First-principles data

1. Mo3Si (trimolybdenum silicide) (Pm-3n), off-center C_Si: r2SCAN (remark: not checked against measurements) relative formation energy of C (most stable site = 0) under extreme Mo-rich conditions, at which a native defect forms at no energy cost 0.00 eV, relative formation energy of C (most stable site = 0) under extreme Si-rich conditions, at which a native defect forms at no energy cost 2.47 eV, formation energy relative to the most stable C site, at the midpoint of the chemical potential range 0.52 eV
2. InGaZnO4 (IGZO) (P2/m), silicon on the gallium site next to a gallium vacancy, Ga and Zn ordered in rows, charge -2, atom: O with 1 Ga at 1.80 Å and 2 Zn at 1.89 to 2.00 Å, 2.2 Å from the defect: PBEsol ΔSCF on r2SCAN geometries (remark: such values missed their lab check) oxygen 1s core-electron binding energy minus its value at the same site in the defect-free lattice -1.76 eV, O 1s core-level binding energy shift relative to the average over O sites in the perfect crystal -1.49 eV
3. Ir(CO)4 + H2 abstraction channel of the gas-phase H + IrH(CO)4 reaction: PW6B95-D3(BJ)//ωB97X-D3(BJ) (remark: the same calculation in ωB97M-V missed its lab check on transition metals' reaction enthalpies; strong spin-orbit coupling is left out) reaction enthalpy ΔHr (298 K) -137.4 kJ mol⁻¹
4. decomposition CH2* → CH* + H* over Si-terminated PtSi(011), indexed with b < a < c: RPBE//rev-vdW-DF2 (remark: not checked against measurements; the surface itself rearranges) energy change of the surface reaction, each species adsorbed on its own 0.46 eV
5. aqueous etch step in which water breaks the Si-H bond of SiGe (modeled as the cluster Si(GeH3)(SiH3)(OH)-H), in neat water with 3 additional explicit waters, direct route without adduct formation: ωB97M-V/C-PCM//B3LYP-D4 (remark: this method missed its lab check; the change with temperature is unreliable) base-10 logarithm of the per-bond Eyring rate (s⁻¹) in neat water at 80 °C -6.1, base-10 logarithm of the per-bond Eyring rate (s⁻¹) in neat water at 160 °C -4.2
6. rutile TiO2 supercell (8 formula units) containing 1 oxygen vacancy and 2 Al substituting for Ti, lowest-energy configuration found, (110) film under 0% biaxial strain, space group Cm, ideal rutile axes with a ≤ b, single domain at 0 K and constant strain: LDA (remark: the same calculation in r2SCAN+rVV10 missed its lab check; undoped rutile TiO2 comes out much too soft) static relative permittivity εr (lowest principal value) 27.8, intermediate principal value of the static permittivity tensor 34.5, maximum principal static relative permittivity 67.4
7. reaction Al(EtCp)(CH3)2* → Al(CH3)2* + (EtCp)* on Al-terminated RuAl(100): r2SCAN+rVV10//rev-vdW-DF2 (remark: this method puts whole depositions too far uphill) energy change of the surface reaction, each species adsorbed on its own 0.16 eV
8. sulfur–antimony neutral-atom pair in isolation, lowest electronic state found, relative to the separated-atom limit: scalar-relativistic CCSD(T) (remark: not checked against measurements) two-body interaction energy at 0.9 Å separation 205.7 eV, two-body interaction energy at 1 Å separation 135.2 eV, two-body interaction energy at 1.1 Å separation 90.80 eV, two-body interaction energy at 1.2 Å separation 61.12 eV, two-body interaction energy at 1.3 Å separation 40.39 eV, two-body interaction energy at 1.4 Å separation 25.71 eV
9. gas-phase silylation MoH2Cp2 + Si2H6 → MoH(SiH3)Cp2 + SiH4: PBE0-D3(BJ)//ωB97X-D3(BJ) (remark: not checked against measurements) reaction enthalpy ΔHr (298 K) -36.2 kJ mol⁻¹
10. LuSi (lutetium monosilicide) (Cmcm), 0.2 atomic percent excess silicon: r2SCAN + transition-state theory with r2SCAN vibrations (remark: this method missed its lab check on diffusion in compounds; a lower path may exist) local Arrhenius slope at 300 °C, as an activation energy, of the net-transport (not tracer) diffusivity of Si in the b direction 2.44 eV, log10 D_Si (cm²/s) at 100 °C, ∥ b, net transport, not tracer -38.6, log10 D_Si (cm²/s) at 300 °C, ∥ b, net transport, not tracer -27.1, log10 D_Si (cm²/s) at 400 °C, ∥ b, net transport, not tracer -23.9, frequency factor D0 of the silicon net-transport diffusivity (not the tracer value), b-axis direction 2e-06 cm²/s, activation volume ΔV* of the net-transport diffusion coefficient of Si along b (not the tracer coefficient) 1.26 atomic volumes
11. gas-phase dissociative ionization e⁻ + RhCp(CO)(PF3) → Rh(CO)(PF3) + Cp⁺ + 2 e⁻: ωB97M-V//ωB97X-D3(BJ) (remark: not checked against measurements) 0 K thermochemical threshold energy 12.10 eV
12. acetone adsorbed on α-cristobalite SiO2(101) with 2.4 OSiMe3 and 2.4 OH per nm², not dissociated, surface concentration 0.61E14 cm-2: RPBE-D3//r2SCAN+rVV10 (remark: not checked against measurements; distant slab atoms move, so it may depend on the cell's size; one of several forms of this termination; at best metastable, as a reacted form is lower in r2SCAN+rVV10) ΔE_ads (negative means binding) -0.53 eV